Computed values

compound	space group	case	functional	remark	result
sinoite (Si2N2O)	-	N vacancy defect (Vac_{N}), minimum-energy configuration at every charge state	DD-r²SCAN	the same atoms are lower as another defect; not checked against measurements	defect relaxation volume for q = 0 -3.7 Å3
cubic In2O3	-	Mg–vacancy complex (Mg_{In}–Vac_{In}), in the lowest-lying minimum on its diffusion path	DFT (PBEsol)	the pair may not be bound; a rival form or path lies close; not checked against measurements	relaxation volume (charge state -4, electron reservoir at the VBM) 6.5 Å3; relaxation volume (charge state -4, electron reservoir at the CBM) -14.7 Å3
TiSi2	Cmcm, orthorhombic	off-center substitutional Ni at the Ti site	r2SCAN meta-GGA	-	ΔV_rel, 216-site supercell 0.4 Å3; minimum interatomic distance between the defect atom and Si 2.17 Å; distance of the Ni defect atom from the centre of its site 0.72 Å; net atomic charge of the Ni defect atom from Bader analysis -0.53 e
MgO	Fm-3m, cubic	Os-for-Mg substitution (Os_{Mg}), minimum-energy configuration at every charge state	HSE06 hybrid DFT	not checked against measurements	defect relaxation volume for q = 0 1.8 Å3; dE_f/dε for biaxial strain in the (001) plane, tension positive, q = 0 -26 meV/%; slope of defect formation energy vs. axial tensile strain, uniaxial stress in the [110] direction, q = 0 -12 meV/%
wurtzite AlN	P6_3mc, hexagonal	Al self-interstitial (Al_{i}), minimum-energy configuration at every charge state	HSE06 hybrid DFT	not checked against measurements	defect relaxation volume for q = 0 19.3 Å3; dE_f/dε for biaxial strain in the (001) plane, tension positive, q = 0 -67 meV/%; rate of change of the formation energy with uniaxial-stress tensile strain along [100], q = 0, lowest value over orientations -61 meV/%; dE_f/dε for uniaxial stress ∥ [100] (ε > 0 in tension, q = 0, max. over orientations) -6 meV/%
Mo5Si3	I4/mcm, tetragonal	Cl interstitial (Cl_{i})	r2SCAN meta-GGA	a host atom left its site as it relaxed	ΔV_rel, 192-site supercell 19.7 Å3; minimum interatomic distance between the defect atom and Si 2.10 Å; net atomic charge of the Cl defect atom from Bader analysis -1.08 e
OsSi	Pm-3m, cubic	Cl interstitial (Cl_{i})	r2SCAN meta-GGA	-	ΔV_rel, 216-site supercell 27.4 Å3; minimum interatomic distance between the defect atom and Si 2.11 Å; net atomic charge of the Cl defect atom from Bader analysis -1.12 e
HfO2	Pca21	Al on Hf's site, in its lowest form at each charge	HSE06 hybrid DFT	not checked against measurements	relaxation volume (charge state -1, electron reservoir at the VBM) -2.2 Å3; relaxation volume (charge state -1, electron reservoir at the CBM) -3.6 Å3; slope of defect formation energy vs. (001) biaxial tensile strain, charge state -1, Fermi level at VBM 44 meV/%; dE_f/dε (uniaxial stress ∥ [100], tensile ε > 0, q = -1, EF = E_VBM) -3 meV/%
α-quartz SiO2	P3221	B on Si's site next to interstitial H, in its lowest form at each charge	r2SCAN meta-GGA	not checked against measurements	defect relaxation volume for q = 0 -4.7 Å3; dE_f/dε for biaxial strain in the (001) plane, tension positive, q = 0 20 meV/%; rate of change of the formation energy with uniaxial-stress tensile strain along [100], q = 0, lowest value over orientations -11 meV/%; dE_f/dε for uniaxial stress ∥ [100] (ε > 0 in tension, q = 0, max. over orientations) 37 meV/%
3C-SiC	F-43m, cubic	Mn interstitial (Mn_{i}), in the lowest-lying minimum on its diffusion path	HSE06 hybrid DFT	not checked against measurements	relaxation volume (charge state +2, electron reservoir at the VBM) 12.5 Å3; relaxation volume (charge state +2, electron reservoir at the CBM) 11.7 Å3
C	Fd-3m, cubic	B–Mg complex (B_{C}–Mg_{C}), minimum-energy configuration at every charge state	HSE06 hybrid DFT	-	relaxation volume (charge state +1, electron reservoir at the VBM) 10.6 Å3; relaxation volume (charge state +1, electron reservoir at the CBM) 11.4 Å3; slope of defect formation energy vs. (001) biaxial tensile strain, charge state +1, Fermi level at VBM -547 meV/%; dE_f/dε (uniaxial stress ∥ [110], tensile ε > 0, q = +1, EF = E_VBM) -271 meV/%
diamond cubic Si	Fd-3m, cubic	substitutional Mg dopant (Mg_{Si}), minimum-energy configuration at every charge state	DD-r²SCAN	-	defect relaxation volume for q = 0 11.6 Å3; dE_f/dε for biaxial strain in the (001) plane, tension positive, q = 0 -91 meV/%; rate of change of the formation energy with uniaxial-stress tensile strain along [110], q = 0, lowest value over orientations -54 meV/%; dE_f/dε for uniaxial stress ∥ [110] (ε > 0 in tension, q = 0, max. over orientations) -31 meV/%
Ag	Fm-3m, cubic	Se substituting for Ag at the (111) coherent twin boundary	r²SCAN (VASP)	-	relaxation volume far from the fault -0.2 Å3
cubic TaC	-	F-for-C substitution (F_{C})	RPBE	not checked against measurements	relaxation volume ΔV_rel 6.0 Å3; slope of the defect formation energy versus biaxial strain in the (001) plane (tensile positive) -191 meV/%; formation energy change per unit tensile strain under [100] uniaxial stress -81 meV/%
Cu3Al	Pmmn, orthorhombic	Al_Cu–Cu_i complex, lowest in energy among such arrangements found, b axis longer than a	r2SCAN meta-GGA	-	ΔV_rel, 128-site supercell 25.3 Å3; Bader charge of the Al antisite atom 1.32 e; Bader charge of the Cu interstitial -0.97 e
GaAs	F-43m, cubic	P substituting for As at the (111) coherent twin boundary, ortho-twin, in the 0 charge state	r²SCAN (VASP)	-	relaxation volume far from the fault -5.0 Å3
Mo3Si	Pm-3n, cubic	Si vacancy defect (Vac_{Si})	r2SCAN meta-GGA	-	ΔV_rel, 128-site supercell -4.1 Å3
β-Ga2O3	C2/m	Li on Ga's site next to interstitial H, in its lowest form at each charge	r2SCAN meta-GGA	not checked against measurements	defect relaxation volume for q = 0 2.5 Å3
alpha-MoSi2	-	As-for-Si substitution (As_{Si})	r2SCAN meta-GGA	not checked against measurements	relaxation volume ΔV_rel 3.0 Å3; slope of the defect formation energy versus biaxial strain in the (001) plane (tensile positive) -95 meV/%; formation energy change per unit tensile strain under [100] uniaxial stress -36 meV/%
Zr2Si	I4/mcm, tetragonal	Zr-on-Si antisite (Zr_{Si})	r2SCAN meta-GGA	-	ΔV_rel, 192-site supercell 11.8 Å3; minimum interatomic distance between the defect atom and Si 2.73 Å
CaF2-type NiSi2	-	Si-on-Ni antisite (Si_{Ni})	RPBE	not checked against measurements	relaxation volume ΔV_rel 9.3 Å3; slope of the defect formation energy versus biaxial strain in the (001) plane (tensile positive) -46 meV/%; formation energy change per unit tensile strain under [100] uniaxial stress -14 meV/%
Ni2Si	Pnma, orthorhombic	Ni self-interstitial (Ni_{i})	r2SCAN meta-GGA	a host atom left its site as it relaxed; may depend on the cell's size; another form has nearly the same energy	ΔV_rel, 192-site supercell 17.8 Å3; minimum interatomic distance between the defect atom and Si 2.15 Å; net atomic charge of the Ni defect atom from Bader analysis -0.50 e
HfSiO4	I41/amd	vacancy of Hf next to a vacancy of O, in its lowest form at each charge	HSE06 hybrid DFT	not checked against measurements	defect relaxation volume for q = 0 6.2 Å3; dE_f/dε for biaxial strain in the (001) plane, tension positive, q = 0 -50 meV/%; rate of change of the formation energy with uniaxial-stress tensile strain along [100], q = 0, lowest value over orientations -134 meV/%; dE_f/dε for uniaxial stress ∥ [100] (ε > 0 in tension, q = 0, max. over orientations) 86 meV/%
face-centered cubic Co	-	substitutional Au dopant (Au_{Co})	DFT (PBEsol)	the same calculation in RPBE missed its lab check	relaxation volume ΔV_rel 7.0 Å3; slope of the defect formation energy versus biaxial strain in the (111) plane (tensile positive) -151 meV/%; formation energy change per unit tensile strain under [100] uniaxial stress -28 meV/%